DFT results

At the DFT-r2SCAN level, Mn3Pd5 (space group Cmmm) shows a magnetic moment of 0.5 Bohr magnetons per atom.
According to DFT-r2SCAN, Ge2RuY3 (space group Pnma) has a ρ of 6.17 g/cm^3, a decomposition energy (negative if stable) of 46 meV atom⁻¹, an E_coh of 5.21 eV atom⁻¹ and a DOS at E_F of 0.58 per eV per atom.
According to DFT-HSE06, indium vanadate (InVO4) (space group Cmcm) has a calculated E_g (direct) of 4.70 eV.
At the r²SCAN+rVV10 level, the F4RbSc(010) surface (space group Cmcm) shows an ionisation energy of 7.3 eV.